First-principles data

r2SCAN predicts that tetragonal Sr$_{2}$Fe$_{2}$OSe$_{2}$F$_{2}$ (I4/mmm) (evaluated at temperature T = 600 K) has a median speed (heat carriers along the best direction) of 1.8 km/s and a median lifetime (heat carriers along the best direction) of 2.0 ps.
r2SCAN predicts that rhombohedral PrCuO$_{2}$ (R$\bar{3}$m) has a rms displacement along one axis (O, 0 K) of 5.7 pm, a rms displacement along one axis (O, 300 K) of 9.9 pm, a rms displacement along one axis (Cu, 0 K) of 5.0 pm, a rms displacement along one axis (Cu, 300 K) of 11.8 pm, a rms displacement along one axis (Pr, 0 K) of 3.7 pm and a rms displacement along one axis (Pr, 300 K) of 10.2 pm.